## Sc2Zn2O5 (P-3m1, No. 164), (10-10) surface plane, 11.0-Å-thick slab
r²SCAN results
surface energy: 1.3 J/m²